{"formula": "N2O adsorbed on bare Si(100), with buckled dimers (p(2×2))", "case": "coverage 0.85 per nm², reacted: split into N2 (unbound) and O (on Si), 1 N-O bond opened", "xc": "r²SCAN+rVV10", "remark": "this method missed its lab check; other products may be lower", "reactive chemisorption energy, gas-phase reference (negative = exothermic) [eV]": -4.30}
{"formula": "atomic S adsorbed on α-cristobalite SiO2(101) with 4.9 single silanols per nm²", "case": "coverage 0.61 per nm², reacted: SOH (with OH from the surface, on Si)", "xc": "HSE06-D3//r²SCAN+rVV10", "remark": "the same calculation in r2SCAN+rVV10 missed its lab check; other products may be lower", "reactive chemisorption energy, gas-phase reference (negative = exothermic) [eV]": -1.54}